Relaxed structures from a DFT study of an O vacancy holding one H in amorphous SnO2

They can include metastable forms and reference structures, such as a clean host or a free molecule. Learned potentials proposed many of the starting structures, and made any amorphous part.

A periodic cell (HO103Sn52, charge +1), relaxed in r2SCAN:
156
Lattice="12.6305 0 0 0 12.6305 0 0 0 12.6305" pbc="T T T"
O 1.142 1.306 0.148
Sn 12.043 4.581 0.083
Sn 8.573 5.88 0.099
Sn 4.481 6.463 0.115
O 9.755 7.727 0.244
O 3.793 1.106 0.294
Sn 2.671 2.859 0.287
O 0.55 11.201 0.423
O 6.151 11.768 0.425
Sn 9.017 12.026 0.833
Sn 5.737 1.035 0.927
Sn 1.093 7.689 0.918
O 1.151 4.061 0.994
O 3.707 4.748 1.015
O 6.743 5.577 1
O 5.854 3.052 1.143
O 12.2 6.35 1.118
O 2.293 9.294 1.313
O 5.1 9.618 1.372
O 11.402 3.596 1.747
O 9.637 5.695 1.744
O 8.068 10.521 1.689
O 7.747 0.673 1.948
O 4.557 7.063 2.005
Sn 10.722 7.445 2.027
O 12.262 8.843 2.011
O 2.371 11.893 2.11
O 2.616 2.398 2.327
O 10.391 11.743 2.302
Sn 0.937 10.431 2.42
Sn 6.094 11.011 2.438
O 8.483 3.535 2.462
Sn 6.633 4.339 2.629
O 1.976 6.973 2.56
O 4.998 0.157 2.689
Sn 3.729 8.769 2.719
Sn 0.637 3.131 2.768
Sn 3.244 5.502 2.836
O 9.162 8.441 2.859
O 0.468 1.202 3.215
Sn 10.285 4.405 3.245
Sn 2.95 0.718 3.382
O 10.253 1.803 3.46
Sn 9.245 10.388 3.466
Sn 8.312 1.842 3.572
O 4.987 4.95 3.717
O 2.095 9.413 3.844
Sn 11.392 0.265 3.85
O 6.471 2.578 3.902
O 1.987 4.387 3.884
O 7.37 5.981 3.913
O 10.569 6.477 3.908
O 5.027 9.914 3.891
O 12.535 11.167 4.01
O 7.391 10.953 4.06
O 12.126 4.07 4.164
O 3.827 7.345 4.475
Sn 8.83 7.33 4.632
O 3.932 1.835 4.796
O 9.338 4.064 4.928
Sn 5.675 6.546 4.861
O 9.909 11.735 4.873
O 2.299 12.203 5.03
O 9.383 9.255 5.194
O 6.888 8.144 5.25
O 7.961 1.174 5.479
O 0.801 6.793 5.53
Sn 2.082 8.247 5.473
O 5.537 12.099 5.499
Sn 5.898 1.472 5.628
Sn 0.837 4.818 5.569
Sn 6.397 10.098 5.585
O 12.018 0.585 5.746
H 3.237 9.966 5.691
O 1.253 2.725 6.007
Sn 0.562 11.589 6.059
Sn 3.785 11.525 6.298
O 8.983 6.393 6.429
Sn 3.216 2.713 6.549
O 2.73 4.775 6.573
O 0.932 9.538 6.587
O 5.266 3.104 6.652
Sn 10.023 4.466 6.74
O 5.504 5.849 6.699
Sn 9.689 10.686 6.666
O 12.046 4.454 6.94
O 10.45 2.437 6.993
O 5.142 10.003 7.135
O 7.726 10.533 7.146
O 11.599 10.857 7.102
O 3.83 0.759 7.153
Sn 12.442 1.957 7.227
O 3.077 7.906 7.166
Sn 8.701 1.577 7.396
O 8.175 3.605 7.359
O 1.06 0.25 7.62
O 10.202 8.738 7.601
O 6.75 1.149 7.724
Sn 3.71 6.118 7.76
O 9.585 12.435 7.902
Sn 6.385 4.292 7.97
Sn 12.148 9.124 8.085
O 2.964 11.067 8.127
Sn 8.909 7.237 8.266
O 2.567 2.492 8.52
O 10.085 5.52 8.582
Sn 3.867 9.304 8.643
O 4.515 4.579 8.776
Sn 2.732 0.337 8.872
O 7.309 5.873 8.897
O 12.568 7.347 9.008
O 4.717 7.452 8.975
O 7.404 8.405 8.963
O 12.256 2.205 9.159
Sn 7.219 10.395 9.221
O 2.35 5.787 9.362
O 9.212 1.776 9.609
Sn 6.18 1.147 9.689
O 6.488 3.159 9.704
O 2.299 8.909 9.739
O 12.221 10.241 9.66
O 5.289 10.195 9.836
O 9.249 10.387 9.776
O 4.375 0.564 9.949
Sn 2.908 3.905 9.865
O 7.486 12.275 9.873
Sn 9.656 12.376 9.979
Sn 11.194 6.188 10.071
O 9.953 7.74 10.059
Sn 6.254 7.101 10.165
Sn 1.482 7.312 10.454
O 1.677 0.096 10.566
Sn 0.217 1.501 10.909
O 11.507 12.482 10.865
O 1.526 3.196 11.112
O 0.178 5.67 11.079
O 5.474 5.514 11.257
Sn 9.462 2.637 11.369
O 4.049 3.342 11.42
O 7.793 7.166 11.435
O 7.274 9.896 11.402
Sn 9.03 8.949 11.463
O 10.289 5.149 11.633
Sn 12.12 10.474 11.556
O 6.47 1.607 11.706
Sn 6.058 3.613 11.734
O 5.123 8.063 11.671
O 11.399 2.77 11.764
O 0.277 8.479 11.804
O 3.478 10.887 11.838
O 9.212 0.664 11.97
O 8.095 3.92 11.976
Sn 5.277 10.123 11.999
O 2.494 6.874 12.204
O 10.175 10.484 12.304
Sn 2.356 12.274 12.607

A periodic cell (HO103Sn52, charge +1), relaxed in HSE06:
156
Lattice="12.6305 0 0 0 12.6305 0 0 0 12.6305" pbc="T T T"
O 1.139 1.29 0.129
Sn 12.019 4.596 0.092
Sn 8.58 5.877 0.109
Sn 4.434 6.462 0.093
O 3.782 1.112 0.291
Sn 2.655 2.853 0.279
O 9.719 7.738 0.276
O 0.566 11.178 0.402
O 6.133 11.767 0.437
Sn 5.725 1.033 0.913
Sn 1.09 7.695 0.915
Sn 9.012 12.023 0.853
O 1.121 4.028 0.981
O 3.677 4.746 1.007
O 6.782 5.556 1.015
O 5.866 3.045 1.138
O 12.197 6.366 1.111
O 2.302 9.283 1.327
O 5.108 9.614 1.371
O 9.649 5.699 1.748
O 8.053 10.537 1.706
O 11.387 3.614 1.754
O 7.744 0.681 1.943
O 4.541 7.057 1.969
Sn 10.722 7.451 2.031
O 12.277 8.84 2.011
O 2.351 11.909 2.103
O 2.586 2.374 2.319
O 10.369 11.731 2.315
Sn 0.957 10.421 2.416
Sn 6.081 11.014 2.435
O 8.481 3.546 2.497
O 1.984 6.957 2.532
Sn 6.638 4.342 2.628
O 4.988 0.159 2.674
Sn 3.745 8.756 2.717
Sn 0.619 3.128 2.763
Sn 3.236 5.491 2.826
O 9.193 8.463 2.884
O 0.421 1.214 3.206
Sn 10.284 4.426 3.257
Sn 2.971 0.716 3.374
O 10.228 1.771 3.474
Sn 9.221 10.392 3.483
Sn 8.3 1.843 3.566
O 4.993 4.973 3.687
Sn 11.383 0.253 3.844
O 2.113 9.399 3.841
O 6.464 2.575 3.902
O 1.982 4.378 3.879
O 7.369 5.99 3.928
O 10.55 6.493 3.905
O 5.027 9.926 3.88
O 12.548 11.164 3.989
O 12.13 4.081 4.15
O 7.372 10.961 4.062
O 3.852 7.362 4.453
Sn 8.822 7.338 4.641
O 3.916 1.837 4.807
O 9.363 4.08 4.941
Sn 5.675 6.545 4.863
O 9.915 11.713 4.877
O 2.304 12.206 5.013
O 6.87 8.15 5.237
O 9.332 9.263 5.213
O 7.962 1.212 5.483
O 0.85 6.789 5.465
Sn 2.099 8.242 5.467
O 5.539 12.12 5.521
Sn 5.901 1.487 5.633
Sn 0.819 4.826 5.567
Sn 6.399 10.1 5.586
O 12.027 0.54 5.735
H 3.222 9.997 5.688
Sn 0.57 11.547 6.025
O 1.206 2.749 6.082
Sn 3.787 11.536 6.297
O 8.987 6.422 6.442
Sn 3.198 2.712 6.556
O 2.721 4.765 6.58
O 0.931 9.521 6.585
O 5.258 3.09 6.668
Sn 10.036 4.503 6.742
O 5.488 5.826 6.681
Sn 9.682 10.683 6.673
O 12.007 4.659 6.912
O 10.495 2.466 7.015
O 3.8 0.761 7.145
O 3.109 7.892 7.143
O 5.136 9.994 7.108
O 11.598 10.836 7.077
Sn 12.447 1.845 7.24
O 7.723 10.532 7.162
Sn 8.729 1.604 7.385
O 8.196 3.62 7.371
O 1.075 0.192 7.6
O 10.2 8.749 7.619
O 6.785 1.185 7.731
Sn 3.713 6.106 7.762
O 9.593 12.45 7.893
Sn 6.39 4.286 7.974
Sn 12.14 9.132 8.09
O 3.007 11.065 8.135
Sn 8.911 7.246 8.279
O 2.591 2.48 8.528
O 10.062 5.543 8.611
Sn 3.888 9.291 8.63
O 4.52 4.577 8.777
Sn 2.747 0.326 8.872
O 7.288 5.881 8.882
O 4.737 7.443 8.962
O 12.556 7.366 9.021
O 7.42 8.402 8.989
O 12.289 2.157 9.149
Sn 7.229 10.39 9.236
O 2.365 5.777 9.374
O 9.22 1.764 9.627
Sn 6.198 1.154 9.68
O 6.484 3.162 9.71
O 2.33 8.868 9.716
O 12.244 10.231 9.667
O 5.306 10.17 9.833
O 9.244 10.402 9.792
O 4.403 0.563 9.912
Sn 2.918 3.894 9.864
O 7.486 12.274 9.861
Sn 9.652 12.376 9.97
Sn 11.184 6.204 10.082
O 9.957 7.76 10.077
Sn 6.256 7.092 10.171
Sn 1.471 7.308 10.444
O 1.69 0.11 10.556
Sn 0.218 1.496 10.912
O 11.497 12.48 10.857
O 1.539 3.178 11.104
O 0.162 5.674 11.076
O 5.485 5.514 11.288
Sn 9.454 2.598 11.391
O 4.049 3.356 11.427
O 7.8 7.149 11.431
O 7.275 9.889 11.414
Sn 9.022 8.941 11.477
Sn 12.109 10.47 11.555
O 6.462 1.607 11.701
O 11.385 2.785 11.748
Sn 6.064 3.61 11.739
O 10.294 5.191 11.658
O 5.122 8.053 11.668
O 0.289 8.483 11.802
O 3.501 10.903 11.854
O 9.212 0.64 11.985
O 8.113 3.903 11.969
Sn 5.28 10.109 12.002
O 2.476 6.883 12.191
O 10.178 10.47 12.303
Sn 2.354 12.27 12.601

A periodic cell (HO103Sn52, charge +1), relaxed in r2SCAN:
156
Lattice="12.6305 0 0 0 12.6305 0 0 0 12.6305" pbc="T T T"
Sn 12.05 4.599 0.104
Sn 8.579 5.902 0.111
Sn 4.479 6.482 0.13
O 1.164 1.319 0.155
O 3.831 1.106 0.312
Sn 2.691 2.863 0.287
O 9.771 7.746 0.259
O 0.573 11.201 0.45
O 6.135 11.761 0.398
Sn 9.073 12.018 0.848
Sn 5.801 1.045 0.887
O 1.15 4.04 1.002
O 3.699 4.762 1.018
O 6.738 5.576 0.991
Sn 1.097 7.72 0.963
O 5.866 3.06 1.142
O 12.213 6.367 1.152
O 2.31 9.312 1.408
O 5.108 9.592 1.355
O 11.378 3.612 1.738
O 8.079 10.524 1.683
O 9.63 5.725 1.763
O 7.781 0.684 1.909
O 4.567 7.063 2.022
Sn 10.736 7.463 2.056
O 12.297 8.862 2.074
O 2.442 11.909 2.078
O 2.624 2.378 2.316
O 10.399 11.717 2.344
Sn 6.115 10.988 2.39
O 8.497 3.549 2.46
Sn 1 10.478 2.493
Sn 6.643 4.348 2.631
O 1.992 6.996 2.602
O 5.114 0.19 2.679
Sn 0.612 3.06 2.734
Sn 3.739 8.75 2.785
Sn 3.236 5.488 2.852
O 9.169 8.45 2.883
O 0.371 1.146 3.093
Sn 3.18 0.747 3.306
Sn 10.285 4.413 3.254
O 10.238 1.787 3.474
Sn 9.232 10.39 3.497
Sn 8.313 1.843 3.557
O 4.991 4.94 3.716
O 1.975 4.329 3.841
Sn 11.387 0.259 3.88
O 6.499 2.603 3.897
O 7.369 5.983 3.919
O 10.563 6.476 3.927
O 4.996 9.975 3.866
O 2.174 9.436 4.012
O 7.37 10.969 4.047
O 12.562 11.167 4.059
O 12.103 3.958 4.165
O 3.806 7.296 4.487
Sn 8.821 7.328 4.652
O 4.037 1.922 4.795
O 2.478 12.29 4.826
O 9.346 4.075 4.944
Sn 5.668 6.54 4.864
O 9.906 11.727 4.912
O 6.854 8.168 5.22
O 9.347 9.259 5.223
O 0.658 6.596 5.332
Sn 1.895 8.052 5.435
O 7.965 1.182 5.482
Sn 0.832 4.676 5.538
Sn 5.927 1.511 5.64
Sn 6.331 10.127 5.553
O 5.532 12.13 5.563
O 12.066 0.582 5.758
O 1.307 2.67 5.986
Sn 0.56 11.565 6.1
H 2.053 10.648 6.293
Sn 3.707 11.672 6.284
O 8.969 6.384 6.444
Sn 3.262 2.76 6.543
O 2.738 4.792 6.545
O 0.584 9.131 6.501
O 5.316 3.142 6.679
O 5.515 5.871 6.71
O 4.717 9.883 6.725
Sn 9.665 10.673 6.699
Sn 10.032 4.426 6.76
O 10.443 2.384 6.99
O 12.074 4.305 6.963
O 2.956 7.872 7.124
O 3.837 0.855 7.173
Sn 12.462 1.975 7.247
O 7.621 10.523 7.156
O 11.601 10.861 7.16
Sn 8.699 1.561 7.406
O 8.19 3.6 7.389
O 1.097 0.297 7.641
O 10.112 8.762 7.642
O 6.756 1.147 7.74
Sn 3.704 6.138 7.748
O 9.537 12.395 7.925
Sn 6.4 4.316 7.985
Sn 12.067 9.057 8.117
O 3.112 11.182 8.21
Sn 8.886 7.213 8.284
O 2.558 2.562 8.518
O 10.109 5.51 8.573
Sn 3.822 9.325 8.584
O 4.523 4.617 8.78
Sn 2.745 0.428 8.91
O 7.311 5.884 8.929
O 4.729 7.505 8.901
O 7.403 8.411 8.975
O 12.544 7.308 9.06
O 12.239 2.2 9.183
Sn 7.249 10.405 9.259
O 2.371 5.822 9.387
O 9.218 1.771 9.623
Sn 6.207 1.174 9.701
O 6.498 3.19 9.716
O 2.27 8.918 9.697
O 5.299 10.187 9.738
O 12.158 10.175 9.699
O 9.259 10.388 9.811
Sn 2.931 3.941 9.884
O 7.495 12.286 9.912
O 4.382 0.676 9.988
Sn 9.673 12.38 10.005
Sn 11.19 6.163 10.095
O 9.932 7.709 10.073
Sn 6.232 7.139 10.161
Sn 1.474 7.331 10.479
O 1.684 0.11 10.584
Sn 0.225 1.517 10.928
O 11.529 12.476 10.876
O 1.553 3.204 11.118
O 0.186 5.669 11.114
O 5.459 5.547 11.253
Sn 9.465 2.637 11.387
O 4.074 3.36 11.433
O 7.254 9.887 11.394
O 7.766 7.193 11.466
Sn 9.031 8.949 11.475
O 5.08 8.079 11.638
Sn 12.137 10.486 11.584
O 6.537 1.643 11.703
Sn 6.076 3.653 11.744
O 10.291 5.162 11.66
O 11.403 2.785 11.773
O 0.302 8.499 11.843
O 3.47 10.883 11.8
O 9.246 0.663 11.986
O 8.111 3.943 11.979
Sn 5.26 10.121 11.981
O 2.495 6.914 12.236
O 10.178 10.495 12.323
Sn 2.372 12.277 12.617

A periodic cell (HO103Sn52, charge +1), relaxed in HSE06:
156
Lattice="12.6305 0 0 0 12.6305 0 0 0 12.6305" pbc="T T T"
O 1.161 1.311 0.13
Sn 12.034 4.614 0.118
Sn 8.591 5.901 0.121
Sn 4.428 6.484 0.104
O 3.822 1.106 0.302
Sn 2.685 2.855 0.278
O 9.738 7.763 0.282
O 0.578 11.187 0.431
O 6.121 11.754 0.404
Sn 5.789 1.036 0.87
Sn 9.064 12.004 0.863
O 1.131 4.009 0.986
O 3.679 4.766 1.009
O 6.79 5.547 1.004
Sn 1.091 7.743 0.959
O 5.888 3.047 1.134
O 12.216 6.389 1.148
O 5.096 9.591 1.35
O 2.308 9.322 1.436
O 11.376 3.633 1.748
O 8.063 10.53 1.697
O 9.651 5.73 1.764
O 7.782 0.689 1.898
O 4.575 7.062 1.98
Sn 10.736 7.473 2.057
O 12.304 8.867 2.079
O 2.413 11.93 2.076
O 2.612 2.348 2.304
Sn 6.101 10.975 2.382
O 10.369 11.713 2.359
O 8.51 3.562 2.505
Sn 1.01 10.479 2.514
Sn 6.661 4.346 2.626
O 2.029 6.998 2.553
O 5.109 0.179 2.658
Sn 0.615 3.06 2.722
Sn 3.256 5.494 2.846
Sn 3.736 8.722 2.788
O 9.2 8.471 2.908
O 0.338 1.166 3.088
Sn 3.202 0.741 3.302
Sn 10.3 4.437 3.268
Sn 8.306 1.836 3.541
O 10.219 1.769 3.488
Sn 9.214 10.395 3.514
O 5.019 4.95 3.686
O 2 4.322 3.816
Sn 11.38 0.262 3.876
O 6.501 2.593 3.886
O 7.382 5.995 3.937
O 10.556 6.495 3.922
O 4.998 9.96 3.851
O 2.174 9.4 4.027
O 7.353 10.966 4.043
O 12.13 3.972 4.144
O 12.577 11.203 4.053
O 3.829 7.267 4.451
Sn 8.823 7.333 4.663
O 4.042 1.913 4.805
O 2.526 12.256 4.811
Sn 5.679 6.533 4.865
O 9.914 11.708 4.92
O 9.397 4.105 4.967
O 0.713 6.557 5.244
O 6.839 8.169 5.223
O 9.307 9.263 5.24
O 7.968 1.217 5.482
Sn 0.858 4.659 5.518
Sn 1.883 8.04 5.456
Sn 6.33 10.122 5.549
Sn 5.939 1.524 5.631
O 5.551 12.148 5.574
O 12.05 0.631 5.755
O 1.327 2.678 5.999
Sn 0.532 11.645 6.123
H 1.912 10.653 6.302
Sn 3.728 11.692 6.279
O 8.987 6.409 6.459
Sn 3.275 2.762 6.551
O 2.75 4.786 6.558
O 0.573 9.002 6.566
O 5.323 3.13 6.689
O 5.514 5.848 6.698
O 4.706 9.911 6.704
Sn 9.66 10.664 6.705
Sn 10.037 4.435 6.784
O 12.084 4.287 6.934
O 10.438 2.403 7.043
O 3.021 7.859 7.082
O 11.607 10.832 7.124
O 3.816 0.855 7.17
O 7.612 10.511 7.163
Sn 12.461 2.03 7.256
Sn 8.701 1.562 7.407
O 8.194 3.608 7.4
O 1.079 0.354 7.648
O 6.771 1.165 7.746
O 10.104 8.778 7.667
Sn 3.721 6.132 7.753
O 9.531 12.388 7.922
Sn 6.407 4.312 7.994
Sn 12.057 9.053 8.134
O 3.082 11.175 8.163
Sn 8.887 7.221 8.295
O 2.597 2.569 8.524
O 10.126 5.532 8.576
Sn 3.823 9.321 8.564
O 4.539 4.625 8.789
Sn 2.739 0.429 8.899
O 7.304 5.892 8.923
O 4.744 7.506 8.893
O 7.41 8.407 8.997
O 12.523 7.314 9.098
O 12.268 2.236 9.189
Sn 7.237 10.397 9.261
O 2.389 5.818 9.399
O 9.217 1.747 9.642
Sn 6.208 1.173 9.696
O 6.49 3.184 9.721
O 2.282 8.883 9.665
O 5.289 10.18 9.718
O 12.152 10.17 9.707
O 9.234 10.391 9.833
O 4.393 0.652 9.943
Sn 2.947 3.94 9.888
O 7.483 12.278 9.894
Sn 9.66 12.368 10
Sn 11.178 6.174 10.12
O 9.918 7.71 10.086
Sn 6.234 7.133 10.168
Sn 1.463 7.328 10.473
O 1.685 0.129 10.568
Sn 0.224 1.527 10.921
O 11.514 12.484 10.859
O 1.578 3.192 11.113
O 0.171 5.665 11.122
O 5.476 5.549 11.285
Sn 9.458 2.587 11.407
O 4.084 3.371 11.44
O 7.23 9.873 11.391
O 7.765 7.18 11.471
Sn 9.009 8.943 11.482
O 5.071 8.072 11.628
Sn 12.12 10.492 11.584
O 6.523 1.637 11.694
Sn 6.089 3.649 11.75
O 10.296 5.203 11.687
O 11.384 2.795 11.771
O 0.311 8.511 11.841
O 3.477 10.899 11.813
O 9.237 0.631 11.996
O 8.133 3.921 11.965
Sn 5.247 10.11 11.985
O 2.476 6.934 12.223
O 10.169 10.489 12.32
Sn 2.358 12.276 12.615

A periodic cell (HO103Sn52, charge -1), relaxed in r2SCAN:
156
Lattice="12.6305 0 0 0 12.6305 0 0 0 12.6305" pbc="T T T"
O 1.168 1.326 0.135
Sn 12.033 4.604 0.113
Sn 8.576 5.894 0.175
Sn 4.435 6.499 0.158
O 3.839 1.138 0.311
Sn 2.675 2.881 0.297
O 9.723 7.746 0.336
O 0.574 11.236 0.346
O 6.113 11.778 0.419
Sn 5.8 1.056 0.924
Sn 1.048 7.728 0.88
Sn 8.972 12.008 0.868
O 1.125 4.049 1.015
O 3.67 4.773 1.036
O 6.751 5.522 1.041
O 5.814 3.063 1.19
O 12.198 6.36 1.174
O 2.279 9.322 1.265
O 5.037 9.625 1.342
O 11.347 3.587 1.731
O 7.957 10.508 1.715
O 9.634 5.715 1.82
O 7.724 0.694 1.938
O 12.27 8.867 1.947
O 4.638 7.059 2.044
O 2.462 11.943 1.975
Sn 10.723 7.472 2.108
O 2.597 2.406 2.307
Sn 1.012 10.54 2.332
O 10.263 11.712 2.347
O 2.096 7.021 2.434
Sn 6.01 10.985 2.439
O 8.472 3.504 2.479
O 5.078 0.202 2.7
Sn 6.623 4.303 2.703
Sn 3.665 8.72 2.691
Sn 0.581 3.083 2.761
Sn 3.214 5.473 2.884
O 9.131 8.455 2.921
O 0.332 1.182 3.123
Sn 3.155 0.772 3.28
Sn 10.242 4.369 3.272
O 10.206 1.739 3.497
Sn 9.079 10.41 3.5
Sn 8.279 1.817 3.637
O 4.956 4.947 3.76
O 2.05 9.386 3.839
O 12.434 11.102 3.793
O 1.949 4.322 3.875
O 4.89 9.921 3.851
Sn 11.413 0.244 3.99
O 6.464 2.572 3.956
O 7.356 5.924 3.957
O 10.517 6.489 3.985
O 7.231 10.994 4.116
O 12.083 4.039 4.158
O 3.833 7.341 4.491
O 2.258 12.336 4.621
Sn 8.754 7.338 4.676
O 3.968 1.95 4.798
Sn 5.67 6.559 4.88
O 9.795 11.727 4.877
O 9.321 4.012 4.965
O 0.984 6.734 5.042
Sn 11.888 9.388 5.017
O 6.833 8.2 5.093
O 9.255 9.285 5.275
Sn 0.771 4.852 5.545
Sn 2.17 8.198 5.489
O 7.904 1.133 5.551
Sn 6.121 10.138 5.61
O 5.232 12.009 5.662
Sn 5.803 1.38 5.814
O 11.761 0.475 5.883
H 2.991 10.095 5.929
O 1.174 2.829 6.126
Sn 3.137 11.845 6.275
Sn 3.207 2.828 6.535
O 2.74 4.849 6.544
O 8.872 6.373 6.468
O 0.658 9.019 6.567
O 5.311 3.174 6.673
Sn 10.051 4.537 6.744
O 5.527 5.903 6.737
Sn 9.52 10.807 6.713
O 11.94 5.101 6.841
O 11.459 10.553 6.773
O 3.963 0.957 7.131
O 10.576 2.574 7.12
O 5.167 9.35 7.086
Sn 12.578 1.58 7.196
O 7.573 10.636 7.196
O 2.945 7.842 7.263
Sn 8.799 1.676 7.379
O 8.208 3.656 7.398
O 1.498 0.244 7.466
O 10.089 8.622 7.649
O 6.836 1.214 7.798
Sn 3.74 6.13 7.791
O 9.624 12.5 7.938
Sn 6.402 4.305 7.992
Sn 11.999 9.088 8.141
O 3.324 11.216 8.212
Sn 8.857 7.182 8.335
O 2.629 2.573 8.551
Sn 3.894 9.322 8.611
O 10.025 5.493 8.69
O 4.541 4.614 8.821
Sn 2.893 0.46 8.939
O 7.273 5.885 8.957
O 12.357 1.997 9.092
O 4.639 7.433 9.097
O 12.534 7.357 9.082
O 7.417 8.405 9.07
Sn 7.235 10.401 9.257
O 2.33 5.796 9.368
O 12.161 10.339 9.601
Sn 6.308 1.224 9.749
O 9.191 1.794 9.666
O 2.299 8.988 9.72
O 6.524 3.237 9.773
O 5.329 10.176 9.848
O 9.266 10.414 9.751
Sn 2.938 3.954 9.908
O 4.485 0.713 10.043
O 7.509 12.278 9.956
Sn 9.654 12.397 10.022
Sn 11.188 6.191 10.122
O 9.968 7.759 10.139
Sn 6.227 7.126 10.219
Sn 1.501 7.362 10.414
O 1.74 0.137 10.556
Sn 0.245 1.508 10.917
O 11.512 12.503 10.901
O 1.539 3.22 11.119
O 0.181 5.688 11.129
O 5.446 5.549 11.319
Sn 9.456 2.633 11.435
O 4.07 3.372 11.461
O 7.781 7.156 11.49
Sn 9.022 8.928 11.509
O 7.304 9.922 11.452
Sn 12.099 10.498 11.527
O 11.414 2.813 11.7
O 10.29 5.193 11.71
O 5.127 8.086 11.722
O 6.581 1.677 11.76
Sn 6.076 3.678 11.812
O 0.256 8.514 11.753
O 3.501 10.915 11.755
O 9.24 0.661 12.02
O 8.121 3.945 12.034
Sn 5.28 10.14 11.988
O 2.478 6.923 12.181
O 10.157 10.489 12.295
Sn 2.406 12.304 12.551

A periodic cell (HO103Sn52, charge -1), relaxed in HSE06:
156
Lattice="12.6305 0 0 0 12.6305 0 0 0 12.6305" pbc="T T T"
O 1.163 1.317 0.113
Sn 12.012 4.616 0.121
Sn 4.398 6.501 0.135
Sn 8.579 5.89 0.178
O 3.831 1.145 0.3
Sn 2.661 2.875 0.283
O 0.581 11.217 0.332
O 9.689 7.757 0.355
O 6.095 11.776 0.426
Sn 5.791 1.055 0.907
Sn 1.042 7.737 0.891
Sn 8.968 12.006 0.893
O 1.102 4.022 0.994
O 3.645 4.777 1.021
O 6.791 5.517 1.064
O 5.835 3.062 1.169
O 12.193 6.376 1.165
O 2.277 9.318 1.294
O 5.037 9.625 1.344
O 11.343 3.61 1.742
O 7.946 10.524 1.73
O 9.651 5.722 1.811
O 7.719 0.707 1.925
O 4.611 7.063 2.006
O 12.272 8.863 1.958
O 2.442 11.963 1.968
Sn 10.715 7.482 2.104
O 2.582 2.392 2.292
Sn 1.021 10.546 2.33
O 2.091 7.012 2.429
Sn 6.003 10.987 2.433
O 10.242 11.698 2.365
O 8.49 3.524 2.504
O 5.072 0.203 2.678
Sn 6.637 4.309 2.698
Sn 3.671 8.715 2.699
Sn 0.575 3.09 2.751
Sn 3.213 5.472 2.863
O 9.148 8.472 2.94
O 0.298 1.208 3.122
Sn 3.17 0.783 3.274
Sn 10.25 4.404 3.281
O 10.179 1.704 3.506
Sn 9.068 10.409 3.52
Sn 8.266 1.829 3.621
O 4.963 4.976 3.723
O 4.894 9.926 3.841
O 12.453 11.126 3.777
O 6.469 2.599 3.934
O 1.955 4.322 3.856
O 2.058 9.373 3.855
Sn 11.41 0.248 3.998
O 7.356 5.932 3.975
O 10.5 6.505 3.972
O 12.097 4.055 4.141
O 7.221 10.989 4.112
O 3.843 7.348 4.472
O 2.291 12.362 4.621
Sn 8.747 7.344 4.684
O 3.986 1.953 4.805
Sn 5.665 6.554 4.88
O 9.813 11.697 4.894
O 9.359 4.029 4.975
Sn 11.897 9.418 5.017
O 0.993 6.7 5.052
O 6.813 8.196 5.094
O 9.216 9.28 5.292
O 7.884 1.167 5.542
Sn 0.777 4.827 5.543
Sn 2.158 8.167 5.479
Sn 6.122 10.139 5.605
O 5.246 12.016 5.665
Sn 5.801 1.378 5.829
O 11.763 0.498 5.881
H 2.99 10.123 5.928
O 1.188 2.824 6.135
Sn 3.155 11.849 6.273
Sn 3.218 2.822 6.54
O 8.895 6.391 6.476
O 2.742 4.834 6.562
O 0.654 8.992 6.566
O 5.317 3.162 6.691
O 5.511 5.883 6.722
Sn 9.523 10.782 6.725
Sn 10.055 4.533 6.759
O 11.946 5.062 6.831
O 11.461 10.546 6.787
O 3.967 0.954 7.124
O 10.563 2.571 7.142
O 5.18 9.401 7.101
Sn 12.595 1.576 7.195
O 2.994 7.841 7.22
O 7.584 10.623 7.21
Sn 8.796 1.674 7.367
O 8.207 3.657 7.405
O 1.513 0.253 7.459
O 10.092 8.637 7.677
O 6.848 1.217 7.799
Sn 3.743 6.128 7.796
O 9.604 12.494 7.932
Sn 6.404 4.305 7.996
Sn 12.005 9.085 8.143
O 3.317 11.216 8.215
Sn 8.861 7.189 8.338
O 2.655 2.57 8.546
Sn 3.904 9.324 8.606
O 10.037 5.521 8.69
O 4.548 4.622 8.825
Sn 2.894 0.454 8.934
O 7.265 5.893 8.942
O 12.381 1.986 9.083
O 4.664 7.436 9.077
O 12.523 7.364 9.099
O 7.428 8.4 9.085
Sn 7.231 10.393 9.26
O 2.349 5.796 9.389
O 12.175 10.306 9.618
Sn 6.312 1.219 9.74
O 9.188 1.774 9.689
O 2.315 8.945 9.693
O 6.514 3.229 9.769
O 9.251 10.421 9.771
Sn 2.945 3.945 9.901
O 5.332 10.166 9.854
O 7.498 12.271 9.943
O 4.492 0.721 10.011
Sn 9.642 12.391 10.011
Sn 11.177 6.205 10.139
Sn 6.231 7.12 10.221
O 9.959 7.764 10.155
Sn 1.487 7.357 10.419
O 1.746 0.152 10.549
Sn 0.24 1.507 10.909
O 11.499 12.499 10.88
O 1.551 3.204 11.104
O 0.164 5.685 11.129
O 5.467 5.55 11.348
Sn 9.445 2.588 11.458
O 4.067 3.39 11.461
O 7.782 7.141 11.489
Sn 9.009 8.924 11.517
O 7.294 9.907 11.457
Sn 12.084 10.494 11.53
O 6.572 1.67 11.747
O 11.394 2.816 11.699
O 10.291 5.224 11.726
O 5.12 8.077 11.713
Sn 6.08 3.668 11.802
O 0.268 8.518 11.764
O 3.51 10.924 11.778
O 9.236 0.63 12.035
O 8.134 3.927 12.02
Sn 5.277 10.13 11.993
O 2.462 6.938 12.18
O 10.16 10.472 12.296
Sn 2.4 12.306 12.546
